With r2SCAN+rVV10, we obtain for polar orthorhombic (Pca21) Hf0.5Zr0.5O2 with Sc on 6.25% of the cation sites and compensating vacancies on 1.56% of the O sites ((001) film at -2% biaxial strain, one quasi-random Hf15Zr15Sc2O63 cell, uniform polarization reversal with oxygen crossing the cation planes, through Pbcm) a volume per cation site (at the transition state) of 32.44 Å³ and a calculated band gap (at the transition state) of 3.66 eV.
With r2SCAN+rVV10, we obtain for Al,Nb-codoped polar orthorhombic Hf0.5Zr0.5O2 (Pca2₁) with 12.5% Al and 12.5% Nb on the cation sites (cell and ions relaxed to zero stress, single Hf12Zr12Al4Nb4O64 SQS cell) a volume per cation site of 32.95 Å³ and a mean polar displacement of the anions from their fluorite sites of 0.213 Å.
Calculations on t-phase HfO2 (space group P42/nmc) with 6.25 cation% Sc and 6.25 cation% Ta (cell and ions relaxed to zero stress, single Hf28Sc2Ta2O64 SQS cell) with r2SCAN+rVV10 yield a volume per cation site of 32.92 Å³.
With r2SCAN+rVV10, we obtain for tetragonal (P42/nmc) Hf0.5Zr0.5O2 with Ba on 3.12% of the cation sites and compensating vacancies on 1.56% of the O sites (clamped to the polar phase's (001) plane at -3% biaxial strain, in its own lowest orientation, one quasi-random Zr16Hf15BaO63 cell) (remark: the tetragonal cell is distorted, and is tetragonal only on average) a volume per cation site of 33.04 Å³ and a mean in-plane stress (positive if tensile) of -10.3 GPa.
Calculations on wurtzite GaN co-doped with Zn (25% of cation sites) and Nb (12.5% of cation sites) (cell and ions relaxed to zero stress, single Ga30Zn12Nb6N48 SQS cell) with r2SCAN+rVV10 yield a volume per cation site of 23.61 Å³, a c/a ratio of 1.614 and a mean internal parameter u of 0.3785.
With r2SCAN+rVV10, we obtain for wurtzite GaN with B on 12.5% of the cation sites (stress-free, one quasi-random Ga42B6N48 cell, uniform polarization reversal through the layered hexagonal structure) a volume per cation site (at the transition state) of 21.92 Å³, a c/a ratio (at the transition state) of 1.598 and a calculated band gap (at the transition state) of 2.30 eV.
Calculations on lanthanum- and aluminum-doped Pca2_1 Hf0.5Zr0.5O2 with the two dopants on 3.12% and 3.12% of the cation sites respectively and 1.56% of the O sites vacant for charge compensation (zero pressure, single Hf15Zr15LaAlO63 SQS realization, uniform (no nucleation or domain walls) switching through the tetragonal phase) with r2SCAN+rVV10 (remark: the tetragonal structure is distorted) yield a volume per cation site (at the transition state) of 33.85 Å³ and a calculated band gap (at the transition state) of 4.16 eV.
With r2SCAN+rVV10, we obtain for polar orthorhombic (Pca21) Hf0.5Zr0.5O2 with Ca on 3.12% of the cation sites and compensating vacancies on 1.56% of the O sites ((001) thin film under -2% biaxial strain, one quasirandom Zr16Hf15CaO63 supercell) a volume per cation site of 32.79 Å³, a mean polar displacement of the anions from their fluorite sites of 0.288 Å and a mean in-plane stress (positive if tensile) of -9.7 GPa.
With r2SCAN+rVV10, we obtain for P42/nmc-phase Hf0.5Zr0.5O2 whose cation sites are 6.25% La and whose O sites are 1.56% vacant, the vacancies compensating the dopant (in-plane cell vectors of the polar phase's (111) plane scaled by +2% biaxial strain, own orientation of lowest energy, one special quasi-random Hf15Zr15La2O63 cell) (remark: the tetragonal cell is distorted, and is tetragonal only on average) a volume per cation site of 34.63 Å³ and a mean in-plane stress (positive if tensile) of 2.5 GPa.
With r2SCAN+rVV10, we obtain for Ce-alloyed polar Pca2₁ HfO2 with Ce on 6.25% of cation sites (biaxially strained (0%) (001) film, single Hf30Ce2O64 SQS, coherent polarization reversal by exchange of the polar and nonpolar spacer layers) a volume per cation site (at the transition state) of 33.65 Å³ and a calculated band gap (at the transition state) of 2.69 eV.
Calculations on erbium-doped wurtzite AlN (16.7% of cation sites) (zero stress, one Al40Er8N48 SQS supercell, best unconstrained minimum-energy path found for switching 48 f.u.) with r2SCAN+rVV10 (remark: 4f levels left out) yield a volume per cation site (at the transition state) of 23.19 Å³, a c/a ratio (at the transition state) of 1.594 and a calculated band gap (at the transition state) of 3.47 eV.
With r2SCAN+rVV10, we obtain for polar orthorhombic (Pca21) HfO2 with Nd on 6.25% of the cation sites and compensating vacancies on 1.56% of the O sites (zero external stress, one special quasi-random Hf30Nd2O63 cell, domain-wall-free switching with interchange of the spacer and polar layers) (remark: another path to the same state is lower; 4f levels left out) a volume per cation site (at the transition state) of 35.60 Å³ and a calculated band gap (at the transition state) of 3.98 eV.
Calculations on wurtzite GaN with Sr on 8.33% of the cation sites and Ti on 8.33% of the cation sites (stress-free, one quasi-random Ga40Sr4Ti4N48 cell, lowest unconstrained path found for polarization reversal in 48 formula units) with r2SCAN+rVV10 yield a volume per cation site (at the transition state) of 24.39 Å³, a c/a ratio (at the transition state) of 1.610 and a calculated band gap (at the transition state) of 1.73 eV.
With r2SCAN+rVV10, we obtain for wurtzite Al0.75Sc0.25N co-doped with Mg (8.33% of cation sites) and Zr (8.33% of cation sites) (cell and ions relaxed to zero stress, single Al28Sc12Zr4Mg4N48 SQS cell) a volume per cation site of 23.57 Å³, a c/a ratio of 1.513 and a mean internal parameter u of 0.3985.
Calculations on zinc blende GaN co-doped with 2.08% Li and 4.17% Zr on the cation sites (cell and ions relaxed to zero stress, single Ga45Zr2LiN48 SQS cell) with r2SCAN+rVV10 yield a volume per cation site of 22.97 Å³.
With r2SCAN+rVV10, we obtain for Si-alloyed polar Pca2₁ HfO2 with Si on 6.25% of cation sites ((111) thin film under +1% biaxial strain, one quasirandom Hf30Si2O64 supercell) a volume per cation site of 33.29 Å³, a mean polar displacement of the anions from their fluorite sites of 0.205 Å and a mean in-plane stress (positive if tensile) of 2.4 GPa.
With r2SCAN+rVV10, we obtain for Lu,Ta-codoped polar orthorhombic Hf0.5Zr0.5O2 (Pca2₁) with 12.5% Lu and 12.5% Ta on the cation sites (zero external stress, one special quasi-random Hf12Zr12Lu4Ta4O64 cell, domain-wall-free switching with interchange of the spacer and polar layers) (remark: another path to the same state is lower) a volume per cation site (at the transition state) of 35.82 Å³ and a calculated band gap (at the transition state) of 4.47 eV.
With r2SCAN+rVV10, we obtain for ZrO2 in the tetragonal P42/nmc phase with 12.5% titanium substitution on the cation sublattice (in-plane cell vectors of the polar phase's (111) plane scaled by 0% biaxial strain, own orientation of lowest energy, one special quasi-random Zr28Ti4O64 cell) (remark: the tetragonal cell is distorted, and is tetragonal only on average) a volume per cation site of 33.54 Å³ and a mean in-plane stress (positive if tensile) of 0.3 GPa.
Calculations on antipolar orthorhombic (Pbca) Hf0.5Zr0.5O2 doped with 6.25 cat.% Ce (in-plane cell vectors of the polar phase's (001) plane scaled by +1% biaxial strain, own orientation of lowest energy, one special quasi-random Hf15Zr15Ce2O64 cell) with r2SCAN+rVV10 yield a volume per cation site of 34.08 Å³ and a mean in-plane stress (positive if tensile) of 3.6 GPa.
With r2SCAN+rVV10, we obtain for polar orthorhombic (Pca21) Hf0.5Zr0.5O2 with Gd on 6.25% of the cation sites and compensating vacancies on 1.56% of the O sites (uniform cation-plane-crossing switching path through Pbcm (oxygen crosses), (001) film, ε_biax = 0%, one quasirandom Hf15Zr15Gd2O63 cell) (remark: 4f levels left out) a volume per cation site (at the transition state) of 33.25 Å³ and a calculated band gap (at the transition state) of 3.87 eV.
Calculations on Al0.67Sc0.33N in the NaCl (B1) structure containing 50% gallium on the metal sites (cell and ions relaxed to zero stress, single Ga24Sc16Al8N48 SQS cell) with r2SCAN+rVV10 yield a volume per cation site of 19.74 Å³.
Calculations on polar orthorhombic (Pca21) HfO2 with Sr on 3.12% of the cation sites and compensating vacancies on 1.56% of the O sites ((111) thin film under +2% biaxial strain, one quasirandom Hf31SrO63 supercell) with r2SCAN+rVV10 yield a volume per cation site of 34.13 Å³, a mean polar displacement of the anions from their fluorite sites of 0.261 Å and a mean in-plane stress (positive if tensile) of 6.6 GPa.
With r2SCAN+rVV10, we obtain for wurtzite Al0.75Sc0.25N co-doped with Ca (2.08% of cation sites) and Hf (2.08% of cation sites) (cell and ions relaxed to zero stress, single Al34Sc12HfCaN48 SQS cell) a volume per cation site of 22.86 Å³, a c/a ratio of 1.548 and a mean internal parameter u of 0.3918.
Calculations on wz-AlN with B on 25% of all cation sites, ordered into alternate cation layers along c (no applied stress or strain, modeled with an Al36B12N48 cell) with r2SCAN+rVV10 yield a volume per cation site of 18.66 Å³, a c/a ratio of 1.583 and a mean internal parameter u of 0.3765.
Calculations on layered hexagonal ZnO doped with 50 cat% Mg, held flat (in-plane lattice fixed to that of wurtzite (0001) at -1% biaxial strain, one Zn24Mg24O48 special quasirandom structure) with r2SCAN+rVV10 yield a volume per cation site of 20.81 Å³, a c/a ratio of 1.446 and a mean in-plane stress (positive if tensile) of -27.6 GPa.
Calculations on Ge-alloyed polar Pca2₁ Hf0.5Zr0.5O2 with Ge on 6.25% of cation sites (zero pressure, single Hf15Zr15Ge2O64 SQS realization, uniform (no nucleation or domain walls) switching through the tetragonal phase) with r2SCAN+rVV10 yield a volume per cation site (at the transition state) of 33.62 Å³ and a calculated band gap (at the transition state) of 4.55 eV.
With r2SCAN+rVV10, we obtain for wurtzite AlN with Ca on 16.7% of the cation sites and V on 8.33% of the cation sites (stress-free, one quasi-random Al36Ca8V4N48 cell, uniform polarization reversal through the layered hexagonal structure) a volume per cation site (at the transition state) of 21.56 Å³, a c/a ratio (at the transition state) of 1.259 and a calculated band gap (at the transition state) of 0.24 eV.
With r2SCAN+rVV10, we obtain for polar orthorhombic (Pca21) ZrO2 with Ca on 3.12% of the cation sites and compensating vacancies on 1.56% of the O sites (biaxially strained (+3%) (001) film, single Zr31CaO63 SQS, coherent polarization reversal by exchange of the polar and nonpolar spacer layers) a volume per cation site (at the transition state) of 35.65 Å³ and a calculated band gap (at the transition state) of 3.91 eV.
Calculations on gadolinium-doped wurtzite Al0.83Sc0.17N (2.08% of cation sites) (cell and ions relaxed to zero stress, single Al39Sc8GdN48 SQS cell) with r2SCAN+rVV10 yield a volume per cation site of 22.18 Å³, a c/a ratio of 1.575 and a mean internal parameter u of 0.3865.
Calculations on lutetium-doped wurtzite GaN (16.7% of cation sites) (uniform switching path through layered-hexagonal, (0001) film, ε_biax = -1%, one quasirandom Ga40Lu8N48 cell) with r2SCAN+rVV10 yield a volume per cation site (at the transition state) of 23.52 Å³, a c/a ratio (at the transition state) of 1.608 and a calculated band gap (at the transition state) of 2.22 eV.
Calculations on vacancy-compensated Gd-doped HfO2 (monoclinic, P21/c) with 12.5% Gd on cation sites and 3.12% vacancies on O sites (in-plane cell vectors of the polar phase's (001) plane scaled by 0% biaxial strain, own orientation of lowest energy, one special quasi-random Hf28Gd4O62 cell) with r2SCAN+rVV10 yield a volume per cation site of 34.90 Å³ and a mean in-plane stress (positive if tensile) of -1.1 GPa.
With r2SCAN+rVV10, we obtain for t-phase Hf0.5Zr0.5O2 (space group P42/nmc) with 6.25 cation% Ga and 6.25 cation% Ta (cell and ions relaxed to zero stress, single Hf14Zr14Ga2Ta2O64 SQS cell) a volume per cation site of 33.29 Å³.